Crystal, Symmetry, Theory, Result
La4Ni4Bi3Sb5, P-4m2, r²SCAN+rVV10, volume-normalized absorption cross section of a small nanosphere in water (400–700 nm) 20 μm²/μm³; volume-normalized absorption cross section of a small nanosphere in water (700–1350 nm) 6.6 μm²/μm³
Ag5Al2F12, C2/m, r2SCAN meta-GGA, calculated minimum direct band gap 0.75 eV
Ni15PdGe4, P4/mmm, r²SCAN with spin–orbit coupling, Pd orbital moment for magnetization along the c axis 0.034 μB; mL(Pd) with spins along the a direction 0.037 μB
Ca3Pt2P3, Cmcm, r2SCAN meta-GGA, closest P–P contact distance 2.23 Å; first-neighbor distance r(Pt–P) 2.36 Å; first-neighbor distance r(Ca–P) 2.91 Å